Within r2SCAN, an O atom (bonded to 1 Ga and 2 Zn; 2.81 Å from the defect) at an O vacancy holding one H (charge +1; as H on metal; the missing O was bonded to 1 In, 1 Ga and 2 Zn; nearest metals Ga at 1.9 Å, Zn at 2.3 Å, Zn at 2.4 Å, In at 2.5 Å and Zn at 3.2 Å) in a-InGaZnO4 (remark: not checked against measurements; a learned potential made the glass; without the cell's charged background, about 0.2 eV higher per unit of positive charge; with the core hole its sign may differ) is found to have an initial-state O 1s binding-energy shift (relative to its element's mean in the defect-free film) of -0.59 eV and an initial-state O 1s binding-energy shift (relative to the same atom without the defect) of 0.14 eV.